Simulation summary

Compound & Case & Functional & Remark & Lower-bound log10 uptake selectivity (rate on bare Si over rate on Al2O3) at 500 °C & Lower-bound log10 uptake selectivity (rate on bare Si over rate on Al2O3) at 600 °C & Upper bound on log10 of the ratio of the uptake rate on bare Si to that on Al2O3 at 500 °C & Upper bound on log10 of the ratio of the uptake rate on bare Si to that on Al2O3 at 600 °C \\
\hline
bare Si(100), with buckled dimers (p(2×2)) versus amorphous Al2O3 with 7.2 OH per nm² & initial uptake of BCl3 with no inhibitor, precursor at 10 Pa & transition-state theory on r2SCAN+rVV10 (no better than guessing on published processes) & this method missed its lab check on sticking probabilities; first steps on ideal surfaces, not a film's selectivity; one patch of a glass that a learned potential made; the limits are for a further step that takes 1 s or no time; the slab has a lower form; this approach missed its lab check on selectivity; uptake on bare Si may be too high & -1.4 & -3.0 & 0.0 & 0.0 \\